{"formula": "SnPb", "sg": "R-3m, #166", "case": "+1.5% (10-10) biaxial strain", "xc": "MACE-MPA-0 (machine-learned potential)", "lowest optical phonon at the zone centre (negative if imaginary) [cm⁻¹]": 30.89}
{"formula": "ordered Ge0.25Si0.75", "sg": "P2/m, #10", "case": "(100)-plane biaxial strain: -2.4%, cell clamped out of plane", "xc": "SevenNet-0 (machine-learned potential)", "lowest optical phonon at the zone centre (negative if imaginary) [cm⁻¹]": 99.43}
{"formula": "ZnAl3", "sg": "Pm-3m, #221", "xc": "PBE", "lowest optical phonon at the zone centre (negative if imaginary) [cm⁻¹]": 124.8}
{"formula": "GaInSeTe", "sg": "R3m, #160", "case": "-1.5% (0001) biaxial strain", "xc": "PET-OMAD-S+D3(BJ) (machine-learned potential)", "lowest optical phonon at the zone centre (negative if imaginary) [cm⁻¹]": 33.74}
{"formula": "Sn5C3", "sg": "P-43m", "xc": "PBEsol", "lowest optical phonon at the zone centre (negative if imaginary) [cm⁻¹]": 69.97}
{"formula": "MoSSe", "case": "free-standing 2D crystal, under an in-plane biaxial strain of -2%", "xc": "PET-OMAD-S (machine-learned potential)", "lowest optical phonon at the zone centre (negative if imaginary) [cm⁻¹]": 203.8}
{"formula": "WSrO2Se", "sg": "P4/mmm, #123", "xc": "LDA", "lowest optical phonon at the zone centre (negative if imaginary) [cm⁻¹]": -126.3}
{"formula": "FeNaP2S7", "sg": "C2, #5", "xc": "PET-OMat-S (machine-learned potential)", "lowest optical phonon at the zone centre (negative if imaginary) [cm⁻¹]": 41.45}